Computed values

| compound | method | interlayer distance at the interface [Å] |
|---|---|---|
| W(110)/B₂O₃(011̄1) (trigonal boria structure) stack | r2SCAN+rVV10 | 2.16 |
| TiN(001)/SiO₂(0001) (quartz structure) stack | r2SCAN+rVV10 | 2.95 |
| Rh(111)/BaO-terminated BaTiO₃(001) (cubic perovskite structure) stack | r2SCAN+rVV10 | 3.15 |
| Sn(100)/LiNbO₃(112̄0) (lithium niobate structure) stack | r2SCAN+rVV10 | 2.31 |
| Ni(001)/GeO₂(101) (rutile structure) stack | r2SCAN+rVV10 | 1.32 |
| RuAl(110)/Sr-terminated SrZrO₃(101) (orthorhombic perovskite structure) stack | r2SCAN+rVV10 | 2.53 |
| NiAl(110) on Mo2C(101) (ζ-Fe2N structure) | r2SCAN+rVV10 | 1.90 |
| Mo(110)/TaN(110) (rock salt structure) stack | r2SCAN+rVV10 | 1.99 |
| Re(0001)/MgF₂(100) (rutile structure) stack | r2SCAN+rVV10 | 2.29 |
| Rh(111)/TiO₂(001) (anatase structure) stack | r2SCAN+rVV10 | 1.96 |
| Pd(111)/HfSiO₄(101) (zircon structure) stack | r2SCAN+rVV10 | 2.28 |
| Pd(001) on LiTaO3(11−20) (lithium niobate structure) | r2SCAN+rVV10 | 1.78 |